Compound & Symmetry & Theory & Remark & Energy of mixing from AgCl and AgBr in the Fm-3m structure [meV/atom] \\
\hline
Ag$_{4}$Br$_{3}$Cl & Pm$\bar{3}$m & DFT-PBEsol & doubtful: it includes the strain energy of another functional's geometry & 4.157 \\
Ag$_{4}$BrCl$_{3}$ & Pm$\bar{3}$m & DFT-HSE06 & doubtful: it includes the strain energy of another functional's geometry & 3.782 \\
Ag$_{2}$BrCl & P4/mmm & GFN1-xTB (tight binding) & - & -3.246 \\